Computed values

Compound & Space group & System & Functional & E_form [eV atom⁻¹] & measured \\
\hline
tetragonal LuB2C & P4/mbm, no. 127 & - & r2SCAN meta-GGA & -0.39 & - \\
triclinic MoSmTe5 & P-1, no. 2 & - & r2SCAN meta-GGA & -0.73 & - \\
tetragonal ThCeC & P4/nmm, no. 129 & - & r2SCAN meta-GGA & -0.25 & - \\
tetragonal lanthanum orthovanadate & - & - & r²SCAN+U & -3.21 & - \\
orthorhombic TaAgCs2S4 & Fddd, no. 70 & - & HSEsol & -1.20 & - \\
hexagonal ordered MnSb0.25As0.75 & P-6m2, no. 187 & - & r2SCAN meta-GGA & -0.37 & - \\
tetragonal AgPt2Sm2 & P4/mbm, no. 127 & - & DFT (PBE) & -0.93 & - \\
orthorhombic MnKBr3 & Pnma, no. 62 & - & r²SCAN+U & -1.57 & - \\
monoclinic La2OCl4 & P2_1/m, no. 11 & spin-paired calculation & r²SCAN+rVV10 & -3.12 & - \\
hexagonal NpOF2 & P6_3/mmc, no. 194 & - & r²SCAN+rVV10 & -3.85 & - \\
monoclinic Sr2SbTe & C2/m, no. 12 & - & r2SCAN meta-GGA & -1.55 & - \\
Cs2Te & Fm-3m & - & r²SCAN+rVV10 & -1.24 & Cs2Te (Pnma): formation enthalpy = -361.42 kJ/mol (solution calorimetry) \\
NaNb3O6 & P6322 & - & r2SCAN meta-GGA & -2.56 & - \\
cubic indium monoantimonide & Pa-3, no. 205 & - & DFT (PBEsol) & -0.02 & InSb (zincblende, F-43m): formation enthalpy = -29.3 kJ/mol (298 K) \\
Ruddlesden-Popper Sr3Cr2O7 & I4/mmm & - & r2SCAN meta-GGA & -2.75 & - \\
orthorhombic AlTcNb & Cmcm, no. 63 & - & r2SCAN meta-GGA & -0.39 & - \\
monoclinic SrLiC2N & Pm, no. 6 & - & DFT (PBEsol) & -0.34 & - \\
cubic InMnRu2 & Fm-3m, no. 225 & - & r2SCAN meta-GGA & -0.04 & - \\
Rb2PaTaSe6 & P63mc & no spin & r²SCAN+rVV10 & -1.32 & - \\
hexagonal NbSeS & P6_3mc, no. 186 & - & optB86b-vdW & -1.01 & - \\
tetragonal ScTm2As2 & P4/mbm, no. 127 & - & DFT (PBE) & -1.17 & - \\
RbU2O6 & P4/nmm & - & r2SCAN meta-GGA & -3.20 & - \\
rhombohedral MnNi3Na4O8 & R-3m, no. 166 & - & r2SCAN meta-GGA & -1.60 & - \\
cubic GaCs3Cl6 & F-43m, no. 216 & - & r2SCAN meta-GGA & -1.95 & - \\